Simulation summary

Within r2SCAN, an In atom (neighbours O at 2.04, 2.13, 2.14, 2.18 and 2.30 Å; nearest metal Zn at 3.14 Å; 3.21 Å from the defect) at interstitial H (charge +1; as a hydroxyl; nearest metals Zn at 2.5 Å, Zn at 2.6 Å, Zn at 2.6 Å, In at 2.7 Å and In at 3.2 Å) in low-density amorphous InGaZnO4 (5.24 g/cm³) (remark: not checked against measurements; a learned potential made the glass; includes a lasting rearrangement of the glass; without the cell's charged background, about 0.2 eV higher per unit of positive charge; with the core hole its sign may differ) is found to have an initial-state In 1s binding-energy shift (relative to its element's mean in the defect-free film) of -0.10 eV and an initial-state In 1s binding-energy shift (relative to the same atom without the defect) of 0.29 eV.